First-principles data

Compound & Symmetry & System & Theory & Remark & Result \\
\hline
CHOH adsorbed on Ir(211) & - & - & RPBE//rev-vdW-DF2 & the same calculation in rev-vdW-DF2 missed its lab check & E_form (ref. CH4(g), H2O(g), H2(g)) 1.10 eV \\
Cl-doped amorphous In-Zn-O (one Cl_O, In:Zn = 1:2) & - & mean over sites, E_F = E_CBM, vs. ½Cl2 and ½O2 & r²SCAN & a learned potential made the glass; not checked against measurements & formation energy of the defect in the +1 charge state 0.93 eV \\
an N vacancy near the interface of Si3N4 on the polar faces of Al0.25Ga0.75N & - & 4.0 Å into the amorphous Si3N4 from interface 2, the N face, (000-1), of Al0.25Ga0.75N against Si3N4, at a site bonded to 3 Si, Fermi level at the VBM of Al0.25Ga0.75N, against N2 molecules & HSE & one site in one model; the defect moves or rebonds away from this site; not checked against measurements & formation energy, charge state -1 5.71 eV \\
near-interface O vacancy in SiO2/Si(110) & - & d = 2.6 Å into a-SiO2 from interface 2, 2 Si nearest neighbors, E_F − E_V(Si) = 0, O2-molecule chemical potential & r²SCAN & one site in one model; probably a metastable form; not checked against measurements & formation energy, charge state +2 6.40 eV; formation energy, charge state +1 7.02 eV \\
interstitial H near the interface of amorphous Al2O3 on amorphous In3GaZn2O8 & - & 6.8 Å into the amorphous In3GaZn2O8 from interface 2, bonded to 1 O at charge +1, bonded to 1 In + 1 Zn at charge -1, Fermi level at the VBM of amorphous In3GaZn2O8, against H2 molecules & HSE & one site in one model; not checked against measurements & formation energy, charge state +1 -3.57 eV; formation energy, charge state -1 3.45 eV \\
W (tungsten) & Im-3m, no. 229 & interstitial W, (W-W)_W dumbbell interstitial, ~⟨1-22⟩ orientation & RPBE & not checked against measurements & defect formation energy 9.97 eV \\
interstitial C near the interface of SiO2 on 4H-SiC(11-20) & - & 0.9 Å into the amorphous SiO2 from interface 1, bonded to 1 C + 1 O at charge +2, bonded to 1 O at charge -2, Fermi level at the VBM of 4H-SiC, against graphite & HSE & one site in one model; includes a wider rearrangement of the stack; the defect moves or rebonds away from this site; not checked against measurements & formation energy, charge state 0 1.13 eV \\
CH3N(CH2)CH2CN(CH3)CH3/Co(0001) adsorption system & - & - & optB88-vdW//rev-vdW-DF2 & the same calculation in rev-vdW-DF2 missed its lab check & E_form (ref. CH4(g), NH3(g), H2(g)) 5.43 eV \\